Simulation summary

Rh₄VMg₃ [No. 123] by DFT-PBEsol → bulk modulus 145 GPa
Y8SnSb3Te4 [R-3m] by DFT-HSE06 → bulk modulus 62 GPa
Ba2SiGeTe6 [P1] by PET-OMAD-S (machine-learned potential) → bulk modulus 16 GPa
Mn₂NbZr [No. 123] by MACE-MPA-0 (machine-learned potential) → bulk modulus 168 GPa
Au2CuIn [I4/mmm] by DFT-PBEsol → bulk modulus 138 GPa
Ca₄TeSF₄ [No. 65] by DFT-r2SCAN → bulk modulus 65 GPa
Pd9GaSn2 [P4/mmm] by DFT-HSE06 → bulk modulus 165 GPa
Ni₃Nb [No. 166] by DFT-PBEsol → bulk modulus 233 GPa
Al₄B₂As₃Sb₃ [No. 8] by DFT-PBEsol → bulk modulus 73 GPa
V₅TaC₆ [No. 12] by PET-OMAD-S (machine-learned potential) → bulk modulus 289 GPa
InPd₃ [No. 69] by DFT-PBEsol → bulk modulus 173 GPa
Ba3SnN [P63/mmc] by PET-OMAD-S (machine-learned potential) → bulk modulus 21 GPa
VGe2O6 [C2/c] by DFT-r2SCAN → bulk modulus 93 GPa
Al₃InBAs₅ [No. 160] by PET-OMAD-S (machine-learned potential) → bulk modulus 70 GPa
Ca3Mg4 [P63/m] by MEAM (force field) → bulk modulus 30 GPa
ordered Ga₀.₈Al₀.₂As₀.₂Sb₀.₈ [No. 160] by PET-MAD-S 1.6 (machine-learned potential) → bulk modulus 52 GPa
ZnZrSc₄ [No. 123] by PET-MAD-S 1.6 (machine-learned potential) → bulk modulus 55 GPa
PtNi₃ [No. 194] by DFT-r2SCAN → bulk modulus 203 GPa
ordered Al₀.₂₅In₀.₇₅Se [No. 8] by r2SCAN+D3(BJ) → bulk modulus 27 GPa
SnReS4 [Cm] by rVV10 → bulk modulus 49 GPa
In₂AlGa₂As₄Bi [No. 20] by PET-OMat-S (machine-learned potential) → bulk modulus 49 GPa
Rh₃MgB [No. 221] by PET-OMAD-S (machine-learned potential) → bulk modulus 192 GPa
Sc₆Mg₂O [No. 225] by MACE-MPA-0 (machine-learned potential) → bulk modulus 71 GPa
ZnSrLiF₆ [No. 149] by PET-MAD-S 1.6 (machine-learned potential) → bulk modulus 57 GPa
CaMg5Pt6 [Cmmm] by DFT-PBEsol → bulk modulus 125 GPa
In₂ScN₃ [No. 164] by DFT-PBEsol → bulk modulus 190 GPa
ordered SnMoS₂.₅Se₁.₅ [No. 8] by PET-MAD-S 1.6+D3(BJ) (machine-learned potential) → bulk modulus 36 GPa
Pt₆IrFe [No. 139] by DFT-r2SCAN → bulk modulus 268 GPa
chalcopyrite ZnSnAs2 [I-42d] by DFT-r2SCAN → bulk modulus 63 GPa
Cr₂Tl₄F₂I₃Cl₃ [No. 5] by SevenNet-l3i5 (machine-learned potential) → bulk modulus 14 GPa
ordered Sc₂CS₀.₅Se₀.₅ [No. 187] by DFT-PBEsol → bulk modulus 130 GPa
Ag₇PtPd [No. 174] by PET-OMAD-S (machine-learned potential) → bulk modulus 132 GPa